Calculated properties

WC predicts that GeSn8C (space group Cm) has a theoretical band gap of 0.00 eV.
LDA gives CaMg3La2Ni4 (space group C222) (on the lattice of CaMg3La2Pt4) a theoretical band gap of 0.00 eV.
SCAN gives Ti2Si (space group I4/mcm) (cell parameters taken from Ti2Ge) a theoretical band gap of 0.00 eV.
HSE06 predicts that Y4Hf3 (space group I4/mmm) (+3% biaxial strain parallel to (001), zero out-of-plane strain) has a theoretical band gap of 0.00 eV.
GLLB-SC predicts that beta-Ge3N4 has a theoretical band gap of 3.82 eV.
HSEsol gives K2TeBr4I2 (space group C2/m) (-1% equibiaxial strain in (010)) a theoretical band gap of 2.48 eV.
OFR2 predicts that TiAg3 (space group P4/nmm) has a theoretical band gap of 0.00 eV.
HSEsol predicts that CsHgTlCl6 (space group P312) ([11-20] axis strained uniaxially by +3%) has a theoretical band gap of 3.22 eV.
r2SCAN+D3(BJ) gives C2N4O4S3 (space group C2/c) a theoretical band gap of 1.93 eV.
PBE0 gives C4Se6 (space group P21/c) a theoretical band gap of 2.48 eV.
HSE06 predicts that IrPtAg3Al5 (space group P4mm) has a theoretical band gap of 0.00 eV.
HSE06 predicts that Co3Ag6Sn2Bi (space group P3m1) has a theoretical band gap of 0.00 eV.
GGA-PBEsol gives Ti4MoGeSi2 (space group Imm2) a theoretical band gap of 0.00 eV.
HSE06 gives Pt4Au3 (space group R3) a theoretical band gap of 0.00 eV.
evGW0@r2SCAN gives K2Ga3 (space group I4/mmm) a theoretical band gap of 0.74 eV.
HISS gives ZrSnSSe3 (space group Cm) (remark: doubtful) a theoretical band gap of 0.66 eV.